Relaxed structures from a DFT study of the etch step (*As)2(*AsBr)GaBr → the surface without it + GaBr(g) (GaBr leaving; once the site has reacted with 1 Br2) on bare GaAs(110)

They can include metastable forms, forms that only their symmetry keeps from distorting, and reference structures, such as a clean host or a free molecule. Many lattices were held, and may come from another functional. Learned potentials proposed many of the starting structures, and made any amorphous part.

A slab (30 As, 2 Br and 30 Ga atoms), relaxed in r2SCAN+rVV10 with the first 24 atoms held:
62
Lattice="11.9803 0 0 0 11.2952 0 0 0 25" pbc="T T F"
As 1.997 1.584 6
As 5.99 1.583 6.001
As 9.984 1.584 6
As 1.997 7.231 6
As 5.99 7.231 6
As 9.984 7.231 6
Ga 0 0.397 6.671
Ga 3.993 0.396 6.671
Ga 7.987 0.396 6.671
Ga 0 6.044 6.671
Ga 3.993 6.044 6.671
Ga 7.987 6.044 6.671
Ga 1.996 2.787 8.159
Ga 5.99 2.787 8.159
Ga 9.984 2.787 8.159
As 0 4.211 8.239
As 3.993 4.21 8.239
As 7.987 4.21 8.239
Ga 1.997 8.434 8.158
Ga 5.99 8.434 8.159
Ga 9.984 8.434 8.158
As 0 9.858 8.238
As 3.993 9.858 8.238
As 7.987 9.858 8.238
Ga 3.962 0.005 10.224
Ga 11.942 0 10.211
As 1.977 1.414 10.161
As 9.969 1.438 10.237
Ga 7.989 5.684 10.229
As 2.031 7.01 10.177
As 10.008 7.047 10.233
As 5.98 1.426 10.251
Ga 0.036 5.573 10.284
Ga 4.056 5.63 10.268
As 5.978 7.19 10.332
Ga 7.981 11.285 10.258
Ga 1.92 8.453 12.116
As 11.883 9.783 12.091
As 8.127 4.216 12.167
Ga 2.202 2.514 12.33
Ga 6.131 2.833 12.282
As 0.178 4.06 12.278
As 4.049 4.187 12.298
Ga 9.903 8.366 12.316
As 7.981 9.943 12.33
As 3.727 10.116 12.343
Ga 10.124 2.707 12.364
Ga 5.872 8.646 12.475
Ga 11.883 5.935 13.767
Ga 4.048 6.077 13.829
Ga 8.406 0.504 13.887
As 2.742 0.616 13.918
Ga 7.911 5.87 13.907
Ga 0.314 11.159 14.03
As 1.899 7.214 14.279
As 10.474 1.495 14.534
As 6.328 1.658 14.468
As 9.946 7.15 14.494
As 5.987 7.279 14.532
Br 7.264 3.608 15.634
Ga 0.821 9.236 15.581
Br 1.2 8.81 17.814

A slab (30 As, 1 Br and 29 Ga atoms), relaxed in r2SCAN+rVV10 with the first 24 atoms held:
60
Lattice="11.9803 0 0 0 11.2952 0 0 0 25" pbc="T T F"
As 1.997 1.584 6
As 5.99 1.583 6.001
As 9.984 1.584 6
As 1.997 7.231 6
As 5.99 7.231 6
As 9.984 7.231 6
Ga 0 0.397 6.671
Ga 3.993 0.396 6.671
Ga 7.987 0.396 6.671
Ga 0 6.044 6.671
Ga 3.993 6.044 6.671
Ga 7.987 6.044 6.671
Ga 1.996 2.787 8.159
Ga 5.99 2.787 8.159
Ga 9.984 2.787 8.159
As 0 4.211 8.239
As 3.993 4.21 8.239
As 7.987 4.21 8.239
Ga 1.997 8.434 8.158
Ga 5.99 8.434 8.159
Ga 9.984 8.434 8.158
As 0 9.858 8.238
As 3.993 9.858 8.238
As 7.987 9.858 8.238
As 1.966 1.396 10.145
As 5.976 1.401 10.226
As 9.979 1.425 10.232
Ga 7.975 5.706 10.219
As 2.036 7.059 10.22
As 10.01 7.057 10.234
Ga 3.952 11.288 10.23
Ga 7.983 11.281 10.25
Ga 11.942 11.255 10.23
Ga 0.055 5.602 10.273
Ga 4.042 5.639 10.265
As 5.965 7.201 10.328
As 8.089 4.22 12.141
Ga 6.126 2.794 12.245
As 11.886 9.73 12.156
Ga 2.187 2.581 12.257
Ga 10.11 2.798 12.289
As 0.178 4.115 12.269
As 4.076 4.162 12.265
Ga 9.877 8.34 12.344
Ga 1.957 8.42 12.266
As 7.975 9.931 12.313
As 3.725 10.142 12.374
Ga 5.867 8.63 12.502
Ga 0.298 0.246 13.66
Ga 8.399 0.504 13.832
Ga 0.006 5.991 13.802
Ga 3.972 6.041 13.799
As 2.696 0.682 13.902
Ga 7.925 5.883 13.875
As 6.305 1.598 14.421
As 1.975 7.236 14.446
As 10.425 1.61 14.471
As 9.949 7.115 14.492
As 5.96 7.212 14.505
Br 7.178 3.537 15.62
